DFT results

DFT-r2SCAN gives Nb2V3Mo2 in R-3m an enthalpy of formation of 0.0 eV atom⁻¹.

DFT-r2SCAN gives hexagonal Ce2Ni12As7 in P-6, No. 174 an enthalpy of formation of -0.5 eV atom⁻¹.

DFT-r2SCAN predicts that tetragonal Hf2CoIr in P4/mmm, No. 123 has an enthalpy of formation of -0.7 eV atom⁻¹.

DFT-r2SCAN gives monoclinic Li5TcO6 in C2/m, No. 12 an enthalpy of formation of -2.0 eV atom⁻¹.

DFT-r2SCAN predicts that hexagonal Nb2MnAl3 in P6_3/mmc, No. 194 has an enthalpy of formation of -0.4 eV atom⁻¹.

r2SCAN+rVV10 gives Ag2AlSbSe4 in P1 an enthalpy of formation of -0.4 eV atom⁻¹.

DFT-r2SCAN gives orthorhombic Ti2TaPt3 in Imma, No. 74 an enthalpy of formation of -0.9 eV atom⁻¹.

r2SCAN+rVV10 predicts that triclinic NaMg2(SO3)2(OH)·H2O in P-1, No. 2 has an enthalpy of formation of -1.8 eV atom⁻¹.

DFT-r2SCAN gives monoclinic NiRhB in C2/m, No. 12 an enthalpy of formation of -0.3 eV atom⁻¹.

r2SCAN+U predicts that tetragonal Fr2PuO5 in P4/mmm, No. 123 has an enthalpy of formation of -2.0 eV atom⁻¹.

DFT-r2SCAN gives monoclinic LaY3Mg6 in P2_1/m, No. 11 an enthalpy of formation of -0.1 eV atom⁻¹.

DFT-r2SCAN gives tetragonal Ca2Ni3PtP4 in P-4m2, No. 115 an enthalpy of formation of -0.9 eV atom⁻¹.

DFT-r2SCAN gives V2ReSi in Ama2 an enthalpy of formation of -0.6 eV atom⁻¹.

DFT-r2SCAN gives monoclinic YBiO3 in C2/c, No. 15 an enthalpy of formation of -2.5 eV atom⁻¹.

r2SCAN+rVV10 gives trigonal InHfTe2 in P-3m1, No. 164 an enthalpy of formation of -0.6 eV atom⁻¹.

r2SCAN+rVV10 gives rhombohedral K3CuTe2 in R-3c, No. 167 an enthalpy of formation of -0.9 eV atom⁻¹.

r2SCAN+rVV10 predicts that monoclinic AgAlTeSe in Cc, No. 9 has an enthalpy of formation of -0.5 eV atom⁻¹.

r2SCAN+rVV10 predicts that monoclinic La4BiPTe2 in P2/m, No. 10 has an enthalpy of formation of -1.7 eV atom⁻¹.

DFT-r2SCAN gives monoclinic Na2Li3IrO6 in C2/m, No. 12 an enthalpy of formation of -1.5 eV atom⁻¹.

DFT-r2SCAN predicts that tetragonal ordered Hf0.5Zr0.5PdAuIn in P-4m2, No. 115 has an enthalpy of formation of -0.6 eV atom⁻¹.

DFT-r2SCAN predicts that tetragonal Hf5Co4Cu in P4/mmm, No. 123 has an enthalpy of formation of -0.3 eV atom⁻¹.

DFT-r2SCAN predicts that LaRhPtIn in P-3m1 has an enthalpy of formation of -0.8 eV atom⁻¹.

DFT-r2SCAN gives trigonal Ra3Sc2AmO9 in P-3m1, No. 164 an enthalpy of formation of -3.1 eV atom⁻¹.

r2SCAN+U gives tetragonal CaPaMo2O8 in I-4, No. 82 an enthalpy of formation of -2.8 eV atom⁻¹.

DFT-r2SCAN gives tetragonal La2Ir4AgGe3 in P-4m2, No. 115 an enthalpy of formation of -0.7 eV atom⁻¹.

DFT-r2SCAN gives Mg2IrPd in P4/mmm an enthalpy of formation of -0.5 eV atom⁻¹.

r2SCAN+rVV10 predicts that monoclinic C2H9BKN in P2_1/c, No. 14 has an enthalpy of formation of -0.3 eV atom⁻¹.

DFT-r2SCAN gives Mg3AgSn2 in P4/mmm an enthalpy of formation of -0.1 eV atom⁻¹.

DFT-r2SCAN gives Pt4B in Ccce an enthalpy of formation of -0.1 eV atom⁻¹.

DFT-r2SCAN predicts that hexagonal Ca3CoIn3Sn2 in P-62m, No. 189 has an enthalpy of formation of -0.4 eV atom⁻¹.

r2SCAN+rVV10 gives monoclinic C12H21F2NO3S in P2_1, No. 4 an enthalpy of formation of -0.4 eV atom⁻¹.

DFT-r2SCAN predicts that orthorhombic PtZn2Al6 in Immm, No. 71 has an enthalpy of formation of -0.3 eV atom⁻¹.